Crystal, System, Theory, Transition-state interatomic distance of the Ge–Si bond made in the reaction [Å], Transition-state interatomic distance of the Ge–H bond made in the reaction [Å], d(Si–H) at the TS (bond cleaved) [Å], Lower bound on the size of the imaginary frequency along the reaction coordinate at the TS [cm^-1]
Si(001)-2x1:H, "reaction GeH2(g) + H* → GeH3* (insertion in a surface bond) at a surface Si atom, surface supercell of 2.36 nm²", r2SCAN+rVV10, 2.63, 1.55, 2.42, 441